First-principles data

RbHSO3 (space group P-1); DFT (LDA) (remark: doubtful); harmonic average of the effective mass of holes over crystal directions 5.334 m_0
Cs3Rb3TeSe5 (space group P31m), 1 + 1 superlattice; DFT (r2SCAN) (remark: doubtful); harmonic average of the effective mass of holes over crystal directions 2.091 m_0
scheelite-type barium molybdate (space group I41/a); DFT (r2SCAN) (remark: doubtful); harmonic average of the effective mass of holes over crystal directions 3.232 m_0
AgGa3AsPSe2 (space group Pmm2), 1 + 1 superlattice; HLE16; harmonic average of the effective mass of holes over crystal directions 0.370 m_0
Ag2SiTeSe2 (space group Cmc21); DFT (LDA) (remark: doubtful); harmonic average of the effective mass of holes over crystal directions 0.492 m_0
BaSrO4 (space group P-1), 2 + 2 superlattice; AM05 (remark: doubtful); harmonic average of the effective mass of holes over crystal directions 3.889 m_0
Pb2CdHgS3Se (space group R3m), 1 + 1 superlattice; MS1; harmonic average of the effective mass of holes over crystal directions 0.445 m_0
Re2S2TeSe (space group P-4m2), 2 + 2 superlattice; DFT (r2SCAN) (remark: doubtful: the gap is so narrow that the bands may be inverted); harmonic average of the effective mass of holes over crystal directions 0.447 m_0
Ba2CuAgSb2 (space group P-6m2), 1 + 1 superlattice; hybrid DFT (HSE06); harmonic average of the effective mass of holes over crystal directions 0.119 m_0
Zn2SeS (space group P-4m2), 2 + 2 superlattice; DFT (LDA); harmonic average of the effective mass of holes over crystal directions 0.263 m_0
ScGaNb2O8 (space group P-1), 2 + 2 superlattice; DFT (r2SCAN) (remark: doubtful); harmonic average of the effective mass of holes over crystal directions 2.980 m_0
CsSbTe2 (space group R3m); DFT (r2SCAN) (remark: doubtful); harmonic average of the effective mass of holes over crystal directions 1.424 m_0
SrY2Se2S2 (space group P2/m), 1 + 1 superlattice; DFT (r2SCAN) (remark: doubtful); harmonic average of the effective mass of holes over crystal directions 0.608 m_0
SrCdBiH (space group P4/nmm); mTASK; harmonic average of the effective mass of holes over crystal directions 0.366 m_0; median ħω of optical transitions 4.144 eV
Mg2Zn2SSe3 (space group P-421m), 2 + 2 superlattice; DFT (PBEsol); harmonic average of the effective mass of holes over crystal directions 0.411 m_0
NaLiPbGeBr6 (space group R3); rSCAN; harmonic average of the effective mass of holes over crystal directions 0.872 m_0